- NaLiBa5CaN2 in Amm2: GGA-PBEsol average distance from Ca to its 2 nearest neighbors 2.364 Å